Q: What does DFT-HSE06 give for Bi-site Cd in monoclinic Sr2Bi2O5 (P21/c, no. 14) (substituted fraction x = 1/8) (remark: doubtful: a missing or small moment may come from starting with too little spin, or none)?
A: The substitution energy is 2.32 eV.

Task: estimate the DFT-HSE06 result for monoclinic Mg2Ge2PSbAs2 (C2, no. 5).
Answer: shear modulus (VRH average) 28.39 GPa, modulus of elasticity (Hill average) 73.39 GPa, mixing energy relative to Mg2Ge2PAs3 and Mg2Ge2PSb3 in the C2 structure 7.247 meV per atom, Poisson's ratio (Hill) 0.292, isotropic aggregate V_P 4.882 km s⁻¹ and transverse elastic wave velocity in the polycrystal 2.644 km s⁻¹

Q: What does r²SCAN+rVV10 give for monoclinic GaAlBAs3 (Cm, no. 8)?
A: The computed bandgap is 0.92 eV.

Q: What does PET-MAD-S 1.6 (machine-learned potential) give for the (101) facet of tetragonal Sr2Ag (I4/mcm, no. 140) (7.9 Å thick film)?
A: The specific surface energy is 0.47 J m⁻².

Q: What does DFT-PBEsol give for Li-site Mg in orthorhombic LiMnO2 (Fddd, no. 70) (substituted fraction x = 1/8) (remark: doubtful)?
A: The computed largest energy gap near the Fermi level is 0.755 eV.

Q: What does r²SCAN+SOC give for the (110) facet of monoclinic YAu3Ga2 (C2/m, no. 12) (8.5 Å thick film) (remark: doubtful: it includes the strain energy of another functional's geometry)?
A: The specific surface energy is 1.12 J m⁻².

Task: estimate the DFT-PBEsol result for a film with its surfaces parallel to the (100) planes of FePt2Ni (thickness ~9 Å, Ru replacing the outermost Fe atoms).
Answer: average DOS within approximately ±0.2 eV of the Fermi level 1.397 states/eV per atom, degree of spin polarisation around E_F -20.75 % and maximum site-projected spin moment 3.044 Bohr magnetons

Task: estimate the MS0 result for Ni-site Sb in tetragonal HfNi2Si2 (I4/mmm, no. 139) (substituted fraction x = 1/10) (remark: doubtful: it includes the strain energy of another functional's geometry).
Answer: substitution energy 4.09 eV